Computed values

monoclinic Pt$_{2}$Si$_{2}$S$_{3}$O$_{3}$ (space group Cm, no. 8) by r²SCAN+rVV10 → mean nearest-neighbour (NN) distance of sulfur for a coordination number of 2 2.174 angstrom, mean nearest-neighbour (NN) distance of oxygen for a coordination number of 2 1.825 angstrom
monoclinic Ba$_{2}$Ga$_{4}$SeS$_{3}$Te$_{4}$ (space group Pm, no. 6) by r²SCAN (remark: doubtful: two programs disagree under PBEsol) → mean nearest-neighbour (NN) distance of sulfur for a coordination number of 2 2.309 angstrom
triclinic ordered InSe$_{0.5}$S$_{2.5}$ (space group P1, no. 1) by r²SCAN+D3(BJ) → mean nearest-neighbour (NN) distance of sulfur for a coordination number of 2 2.355 angstrom
Pb3Zn2S2Te3 (space group Cm) by GGA-PBEsol → mean nearest-neighbour (NN) distance of sulfur for a coordination number of 2 2.326 angstrom
monoclinic Cs$_{4}$Cd$_{2}$SeS$_{3}$ (space group Cm, no. 8) by HSE → mean nearest-neighbour (NN) distance of sulfur for a coordination number of 2 2.585 angstrom, mean nearest-neighbour (NN) distance of selenium for a coordination number of 2 2.702 angstrom
Ga4SeSTe4 (space group P1) by r²SCAN → mean nearest-neighbour (NN) distance of sulfur for a coordination number of 2 2.230 angstrom
monoclinic K$_{4}$Au$_{4}$Se$_{3}$S (space group Pm, no. 6) by r²SCAN (remark: doubtful: two programs disagree under PBEsol) → mean nearest-neighbour (NN) distance of sulfur for a coordination number of 2 2.329 angstrom
orthorhombic Ba$_{2}$Ag$_{2}$S$_{3}$O (space group Fmmm, no. 69) by r²SCAN → mean nearest-neighbour (NN) distance of sulfur for a coordination number of 2 2.483 angstrom
orthorhombic KAuSeS (space group Pmc2$_{1}$, no. 26) by r²SCAN → mean nearest-neighbour (NN) distance of sulfur for a coordination number of 2 2.387 angstrom
Pt2Si2SO5 (space group Cm) by r²SCAN+rVV10 → mean nearest-neighbour (NN) distance of sulfur for a coordination number of 2 2.080 angstrom, mean nearest-neighbour (NN) distance of oxygen for a coordination number of 2 1.819 angstrom
triclinic Ca$_{2}$Al$_{4}$Se$_{3}$S$_{5}$ (space group P1, no. 1) by r²SCAN → mean nearest-neighbour (NN) distance of sulfur for a coordination number of 2 2.265 angstrom
monoclinic NaLi$_{3}$Be$_{2}$Te$_{2}$S$_{2}$ (space group Cm, no. 8) by HSE → mean nearest-neighbour (NN) distance of sulfur for a coordination number of 2 2.087 angstrom, mean nearest-neighbour (NN) distance of tellurium for a coordination number of 2 2.527 angstrom